| formula | symmetry | system | theory | result |
|---|---|---|---|---|
| ordered Sn0.5Ge0.25Si0.25 | P63mc | neutral Si-on-Sn antisite (next to 1 Si and 3 Sn), 32-atom host supercell | HSE06 | electronic DOS in a window of about ±0.4 eV centered on the Fermi energy 0.133 states/eV per atom |
| ScRhNi2B | P4/mmm | - | HSE06 | electronic DOS in a window of about ±0.4 eV centered on the Fermi energy 0.458 states/eV per atom |
| Zr5Ge3N | P63/mcm | neutral Zr-on-Ge antisite, 36-atom host supercell | HSE06 | electronic DOS in a window of about ±0.4 eV centered on the Fermi energy 0.384 states/eV per atom |
| Pt4Zn3Ga | C2/m | - | GAM | electronic DOS in a window of about ±0.4 eV centered on the Fermi energy 0.227 states/eV per atom |
| WSe6ICl6 | P-1 | - | rVV10 | electronic DOS in a window of about ±0.4 eV centered on the Fermi energy 0.558 states/eV per atom |
| Y3Sc2 | R-3m | neutral Y-on-Sc antisite, 35-atom cell | HSEsol | electronic DOS in a window of about ±0.4 eV centered on the Fermi energy 1.310 states/eV per atom |
| Ti4VMo | Amm2 | - | PBEsol | electronic DOS in a window of about ±0.4 eV centered on the Fermi energy 1.624 states/eV per atom; highest Gamma-point phonon wavenumber of the calculated cell 266.5 cm^-1 |
| V2AgGa | P21/m | - | HSE12s | electronic DOS in a window of about ±0.4 eV centered on the Fermi energy 0.412 states/eV per atom |